Compound & Symmetry & Case & Theory & Result \\
\hline
orthorhombic lanthanum indium oxide & No. 62 & - & r2SCANh & calculated bandgap energy 4.33 eV \\
Na3Nb12O31 & Pm & - & DFT (r2SCAN) & calculated minimum vertical gap between the valence and conduction bands 1.41 eV \\
Ir5Ge7 & I4mm & - & DFT (r2SCAN) & calculated density 12.34 g/cm^3; energy relative to competing phases 67 meV/atom; cohesive energy per atom 5.50 eV atom⁻¹; density of states at the Fermi energy 0.44 per eV per atom \\
tetragonal Ba2YCu3O6 & P4/mmm & - & Meep, on r2SCAN+U with the gap of HSE06 & ER of the wire-grid polarizer (WGP) at 248 nm 8.5 dB; transmittance of the wire-grid polariser at a wavelength of 248 nm 73 % \\
Au1 Ge1 Te1 & No. 156 & - & phonons alone in r2SCAN, at 300 K & electronic mean free path ℓ at T = 300 K calculated with r²SCAN 5.5 nm \\
CsCu3TiSe4 & P21/m & - & DFT (r2SCAN) & B$_0$ 24 GPa \\
Ca2 O8 Sn3 & No. 12 & temperature: 300, mass of: Sn, mass: 47.9 & Boltzmann equation in PET-MAD, on a structure that the potential relaxed and DFT didn't, with Sn's mass set to 47.9 & wave-like tunneling fraction of κ$_L$ at 300 K from the Boltzmann transport equation with a machine learning potential and one element's atomic mass altered 3.26 %; proportion of heat-carrying phonon scattering due to 4-phonon interactions at 300 K (Peierls-Boltzmann equation, machine-learning force field, one element assigned a different mass) 3.4 %; mean free path above which phonons carry half of the heat at 300 K (Boltzmann transport equation, machine-learned potential, altered mass for one element) 50.6 nm; lattice thermal conductivity along the a axis at 300 K from the Boltzmann transport equation using a machine learning interatomic potential, with the mass of one element altered 8.15 W/m-K; MLIP-based phonon thermal conductivity in the b direction at 300 K from Boltzmann transport theory with one element's mass artificially altered 12.85 W/m-K; phonon thermal conductivity in the c direction at 300 K from the Boltzmann transport equation using a machine-learned interatomic potential, with one element's mass altered 12.84 W/m-K \\
Ag6ZnIn2 & Cmcm & (001) surface & DFT (r2SCAN) & E$_{vac}$ − E$_F$ 4.48 eV \\